DFT results

YZn3Ni2 in #65 by r²SCAN+rVV10 -> volume 14.9 Å³/atom
AuCuGa2TeSe3 in #8 by WC (remark: doubtful: it includes the strain energy of another functional's geometry) -> formation energy -0.29 eV/atom
red lead in #55 by M06-SX -> calculated band gap 2.13 eV; vs lab value: Pb3O4 (red lead, P42/mbc): band gap 2.14 eV
TaSi in #141, on the lattice of TaAl by HSE -> calculated band gap 0.00 eV
Sc3CdGa2 in #123 by rVV10 (remark: doubtful: it includes the strain energy of another functional's geometry) -> formation energy -0.47 eV/atom
Ca2SiO4 in Fddd by PBE0+SOC -> lowest optical phonon at the zone centre (negative if imaginary) 116.7 cm⁻¹
CdZn3Se4 in #115, -0.75% biaxial strain in the (110) plane by r²SCAN -> energy relative to the unstrained cell 0.602 meV/atom, mean in-plane stress, positive in tension -0.538 GPa
InLaCuGa2 in #119 by r²SCAN -> resistivity times mean free path, ρλ (along c) 21.14 10⁻¹⁶ Ω m²
ZrSn2S3Se3 in #156, on the lattice of ZrPt2S3Se3 by evGW0@r²SCAN -> calculated smallest direct gap 1.641 eV
Hf3CP2 in #71 by r²SCAN -> lowest optical phonon at the zone centre (negative if imaginary) 89.94 cm⁻¹
In2Ga5AlP8 in #156 by r²SCAN -> lowest optical phonon at the zone centre (negative if imaginary) 35.46 cm⁻¹, mean lattice thermal conductivity at 300 K 32.21 W/(m K), lattice thermal conductivity across the c axis at 300 K 38.21 W/(m K), lattice thermal conductivity along the c axis at 300 K 20.22 W/(m K), mean lattice thermal conductivity at 300 K with a single isotope of each element 33.16 W/(m K)
Li12SbAs3 in #221 by PBEsol+D3 -> formation energy -0.71 eV/atom
CrNi5 in #216 by rMS-RPBEl (remark: not the ground state) -> density of states within about 0.2 eV of the Fermi level 1.663 states/eV per atom, spin polarisation near the Fermi level -6.95 %, largest spin moment on one atom 3.255 μB
SrBiBS4 in C2/m, -1.2% biaxial strain in the (100) plane by GGA-PBEsol -> lowest optical phonon at the zone centre (negative if imaginary) 14.06 cm⁻¹, mean electronic relative permittivity 8.017, long-wavelength refractive index (mean over directions) 2.831
In2AlGaB2P6 in #1 by HSE -> calculated band gap 1.27 eV
magnesium orthostannate in #36 by r²SCAN (remark: without LO-TO splitting) -> highest zone-center phonon frequency 703 cm-1